Calculated properties

Calculations on RbPdF6 (space group R-3, rhombohedral) with DFT (r2SCAN) yield a volumetric mass density of 4.18 g/cc, an energy above the convex hull of competing phases of -16 meV per atom, a cohesive energy of the solid of 3.06 eV/atom and a DOS at E_F of 0.64 per eV per atom.
With r2SCAN+rVV10, we obtain for cesium chromium trichloride (space group P21/c, monoclinic) a volumetric mass density of 3.44 g/cc, an energy above the convex hull of competing phases of 37 meV per atom and a cohesive energy of the solid of 3.54 eV/atom.